Formula & Space group & System & Theory & Remark & Result \\
\hline
reaction Al(N(CH3)2)(Cp)* → Al(Cp)* + N(CH3)2* on Al/Cu-terminated θ-CuAl2(101) & - & - & rev-vdW-DF2 & - & Al-N distance in the transition state (breaking bond) 3.11 Å; magnitude of the transition state's imaginary frequency (rigid slab) 110 cm-1; net Bader charge on the adsorbate in the transition state -0.06 e; zero-point correction to the forward barrier -0.02 eV \\
amorphous ternary oxide containing gallium and zinc in a mole ratio of 5 to 1 & - & O atom (bonded to 3 Ga; 2.45 Å from the defect) at an O vacancy with one H 4.0 Å away (charge +1; as H on metal; the missing O was bonded to 3 Ga; the metals nearest to the vacant site are Ga at 1.7 Å, Ga at 2.1 Å, Ga at 2.4 Å, Ga at 3.0 Å and Ga at 3.4 Å) & r²SCAN & such values missed their lab check; a learned potential made the glass; includes a lasting rearrangement of the glass & quadrupole coupling C_Q of ¹⁷O 4.98 MHz; field-gradient asymmetry η 0.23 \\
hydroxylated wurtzite ZnO(0001) with a bridging OH density of 5.6 × 10¹⁴ cm⁻² & - & surface O atom (bonded to H and 2 Zn; accepting an H bond from O; 0.2 Å above the adsorbate-free surface's top heavy atom; one of 2 alike) beside reacted AlCl3 (split into AlCl2 (on O and Zn) and Cl (on Zn)), coverage 0.92 per nm² & r2SCAN+rVV10 & the slab has an unscreened polarization field; other products may be lower & bond length O-H 0.96 Å; shortest bond length O-Zn 2.04 Å; longest bond length O-Zn 2.11 Å; hydrogen-bond length from H to its acceptor (accepted from O) 1.77 Å \\
gas-phase ion-pair formation e⁻ + Mg(SiMe3)Cl → Mg(SiMe3)⁺ + Cl⁻ + e⁻ & - & - & CCSD(T)//ωB97X-D3(BJ) & not checked against measurements & thermochemical threshold energy at 0 K 7.17 eV \\
SrF2(111) & - & reaction Sr(HCOO)2* → Sr vacancy + Sr(HCOO)2(g) at a top Sr atom (originally bonded to 7 F), 1.29 nm² cell & HSE06-D3(BJ)//r2SCAN+rVV10 & not checked against measurements & desorption energy of the etch product 5.63 eV \\
3C-SiC & F-43m & B on Si's site next to a vacancy of Si, 3C polytype, charge -1, spin 1, about Cs symmetry, nucleus: Si with 4 C at 1.84 to 1.90 Å, 3.73 Å from the atom with the most spin, mean of 2 alike & r2SCAN on HSE06 geometries & the ground state is unsure; may be spin-contaminated & net spin on the atom (in its Voronoi cell) 0.007 electrons \\
HZO & Pc & N on the O site next to Si on the Hf site, polar orthorhombic phase, Hf and Zr in alternate (001) planes, charge 0, spin 1/2, on the O site with 2 Hf and 1 Zr at a mean 2.11 Å, about C1 symmetry, nucleus: O with 2 Zr at 2.11 to 2.34 Å and 2 Hf at 2.15 to 2.22 Å, 2.9 Å from the atom with the most spin & HSE06 & this charge is never the stable one & principal ¹⁷O hyperfine value (smallest in size) -3.62 MHz; principal ¹⁷O hyperfine value (middle in size) -3.67 MHz; principal ¹⁷O hyperfine value (largest in size) -12.3 MHz; core-polarization part of the isotropic ¹⁷O hyperfine coupling 2.08 MHz \\
gaseous Se(NEtMe)2 & - & name: bis(ethylmethylamido)selenium & binary-encounter-Bethe (BEB) theory on G0W0 levels//ωB97X-D3(BJ) & not checked against measurements & total electron-impact ionization cross section at 70 eV 27.6 Å²; total electron-impact ionization cross section at 100 eV 26.6 Å²; total electron-impact ionization cross section at 200 eV 20.8 Å²; total electron-impact ionization cross section at 500 eV 12.0 Å²; total electron-impact ionization cross section at 1000 eV 7.25 Å² \\
BiSbTe3 & P2/m & Ti on the Sb site, an ordered alloy, with the pure elements as reservoirs & r2SCAN+rVV10 with HSE06 band edges & an unsure finite-size correction; not checked against measurements & formation energy with Fermi level in mid gap -1.44 eV; most stable charge with Fermi level in mid gap 1 e \\
H-saturated diamond(111) with a single H bonded to each surface C atom & - & ordered monolayer of the alkyne C12H5F17 (C-H* + R-C≡CH → C-CH=CHR*, R = 1H,1H,2H,2H-perfluorodecyl), 2.61 molecules per nm², 1 per cell & rev-vdW-DF2 & this kind of calculation missed its lab check; such tilts were far too large & tilt of the tails from the surface normal 51 degrees \\
H-terminated Ge(001)-(2×1) except at the reaction site & - & reaction GeH3CH3(g) → GeH2CH3* + H* (dissociative adsorption) at the two atoms of one dimer (bare Ge and bare Ge), 2.56 nm² cell & HSE06-D3(BJ)//r2SCAN+rVV10 & r2SCAN+rVV10 missed its lab check on barriers & activation barrier (from the adsorbed state) 0.66 eV; transition-state energy (relative to the separated reactants) 0.01 eV; reverse barrier 2.00 eV; overall barrier (largest rise from any state to a later one) 0.66 eV \\
sinoite (disilicon dinitride oxide) & - & B on the Si site next to B on the Si site, charge -1, spin 1/2, about C1 symmetry, nucleus: O with 1 B at 1.46 Å and 1 Si at 1.61 Å, 2.47 Å from the atom with the most spin & HSE06 & - & isotropic ¹⁷O hyperfine coupling a -21.7 MHz; axial ¹⁷O hyperfine coupling b (A∥ = a + 2b) -5.12 MHz; quadrupole coupling eQVzz/h of ¹⁷O -6.68 MHz; field-gradient asymmetry η 0.18; net spin on the atom (in its Voronoi cell) 0.029 electrons; net s spin on the atom (in its PAW sphere) 0.003 electrons \\
iron monoaluminide & Pm-3m & in shear on (112) along [-1-11], other stresses relaxed & RPBE & not checked against measurements; in r2SCAN an instability sets in before the peak & engineering shear strain at the peak stress 21 % \\
amorphous ternary oxide containing indium and gallium in a mole ratio of 1 to 1 & - & Ga atom (bonded to 4 O; to 5 O without the defect; 2.31 Å from the defect) at an O vacancy holding one H (charge +1; as H on metal; the missing O was bonded to 3 Ga; nearest metals Ga at 1.7 Å, Ga at 2.0 Å, Ga at 2.3 Å, Ga at 3.3 Å and In at 3.5 Å) & r²SCAN & such values missed their lab check; a learned potential made the glass & quadrupole coupling C_Q of ⁷¹Ga -14.3 MHz; field-gradient asymmetry η 0.79 \\
clean GaAs(110) & - & reaction Ga(CH3)3(g) → Ga(CH3)2* + CH3* (dissociative adsorption; Ga(CH3)2 goes to the P atom and CH3 to the Ga atom) at two bonded surface atoms (bare Ga and bare P), 1.35 nm² cell & r2SCAN+rVV10 & - & zero-point correction to the adsorption energy before reaction 0.04 eV; zero-point correction to the reaction energy (from the separated reactants to the product) 0.06 eV \\
Zr–O bond cleavage in the zirconium silicate cluster model Zr(OH)3–OSi(OH)3 by HF with H3O⁺ in aqueous solution & - & 3 further explicit waters, etchant at 1 mol/L, its parts already together, a path on which the metal first binds the new group & ωB97M-V/SMD//B3LYP-D4 & this method missed its lab check; includes the metal's uptake of water; the metal may hold too few waters; forms with a further bridge, which can be much lower, were left out & electronic energy of the second transition state relative to the separated reactants (3 H transfers) -158.8 kJ/mol; electronic energy of the third transition state relative to the separated reactants (Zr-O breaks) -166.3 kJ/mol \\
near-interface V_Si in a SiO2/Si0.75Ge0.25(110) stack (Si0.75Ge0.25 strained to Si) & - & 0.8 Å into the Si0.75Ge0.25 from interface 2, at a site bonded to 1 O + 3 Si & HSE06 & one site in one model; includes a wider rearrangement of the stack; its rebonding leaves an atom further out short of a bond; not converged with the cell's size; this method missed its lab check & effective correlation energy U (charge +1) -0.53 eV; effective correlation energy U (charge 0) 1.85 eV \\
N_O point defect close to the interface of amorphous HfO2 on amorphous In2O3 & - & 2.3 Å into the amorphous In2O3 from interface 1 & TASK & one site in one model; a metastable level in HSE06; the glass itself may hold the carrier; includes a wider rearrangement of the stack; the same calculation in HSE06 missed its lab check & transition level above valence band of amorphous In2O3 (+4/+3) 1.37 eV; transition level above valence band of amorphous In2O3 (+3/+2) 0.98 eV; transition level above valence band of amorphous In2O3 (+2/+1) 1.42 eV; transition level above valence band of amorphous In2O3 (+1/0) 1.06 eV; transition level above valence band of amorphous In2O3 (0/-1) 1.29 eV \\
pristine tungsten (110) substrate & - & N atom (in C6H14N; bonded to 2 C, and to 2 W of the surface) of the adsorbed product of the step SiH3(NiPr2) → SiH3* + NiPr2*, coverage 0.88 per nm² & PBEsol ΔSCF on r2SCAN+rVV10 geometries & its lab check passed, but had no case like this; the product may have lower forms & core-level N 1s binding energy (from the Fermi level, calibrated to one measured line) 398.54 eV \\
gaseous RuF(OH) & - & name: fluoro(hydroxo)ruthenium & G0W0@ωB97X-D3(BJ)//ωB97X-D3(BJ) & not checked against measurements & binding energy of occupied level 7 (counted from the highest, with levels of like energy grouped) 12.0 eV; binding energy of occupied level 8 (counted from the highest, with levels of like energy grouped) 12.6 eV; binding energy of occupied level 9 (counted from the highest, with levels of like energy grouped) 13.0 eV; binding energy of occupied level 10 (counted from the highest, with levels of like energy grouped) 13.4 eV; binding energy of occupied level 11 (counted from the highest, with levels of like energy grouped) 14.4 eV; binding energy of occupied level 12 (counted from the highest, with levels of like energy grouped) 14.8 eV \\
antiferrodistortive strontium titanate & - & Tc on the Ti site, charge +2, spin 1/2, about C1 symmetry, nucleus: Tc with 6 O at 1.82 to 1.98 Å, part of the defect and with the most spin & r2SCAN on HSE06 geometries & some of the distortion may be the host's own & net spin on the atom (in its Voronoi cell) 0.681 electrons \\
SiH2Cl2* → SiH2Cl* + Cl* on Si-terminated PtSi(011) (b < a < c) with 17.7 Pt nm⁻² preadsorbed & - & 1.58 nm² cell & harmonic transition-state theory on optB88-vdW//rev-vdW-DF2 & the same calculation in rev-vdW-DF2 missed its lab check on clean surfaces' barriers; an adsorbed state may be short-lived; it may split as it lands; the path may rise further; only an estimate, as no saddle converged; further bonds break past the saddle & log10 of the forward rate constant in s⁻¹ (200 °C) 11.4; log10 of the forward rate constant in s⁻¹ (300 °C) 11.6; log10 of the forward rate constant in s⁻¹ (400 °C) 11.7 \\
dissociation of adsorbed Al(CH3)3 into adsorbed Al(CH3)2 and CH3 on the Al-terminated Ni2Al3(10-11) surface & - & - & optB88-vdW//rev-vdW-DF2 & this method puts whole depositions too far uphill & reaction energy (each species adsorbed separately) -0.58 eV \\
Ti2AlN & P63/mmc & vacancy-assisted vanadium migration, on Al's site, paired with a vacancy of Al & optB86b-vdW on r2SCAN geometries & not checked against measurements; an upper bound; activation energies built on it missed their lab check & migration barrier (within the (001) plane) 0.88 eV; top of the highest hop in which the guest moves (above the lowest guest-vacancy pair) 0.78 eV \\